How well do first-principles methods describe NaVSe2 (R-3m)?

Density
- experiment: 4.63 g/cm³ (type II, NaCrS2 type, 300 K, X-ray density, X-ray diffraction)
- calculated, r2SCAN+rVV10: 4.67 g/cm³
- calculated, r2SCAN: 4.58 g/cm³
- calculated, PBEsol: 4.754 g/cm³
- calculated, PBE: 4.538 g/cm³

Lattice constant c
- experiment: 20.639 Å (type II, NaCrS2 type, 300 K, X-ray diffraction)
- calculated, PBE: 20.64 Å
- calculated, PBEsol: 20.41 Å

Lattice constant a
- experiment: 3.735 Å (type II, NaCrS2 type, 300 K, X-ray diffraction)
- calculated, PBE: 3.774 Å
- calculated, PBEsol: 3.708 Å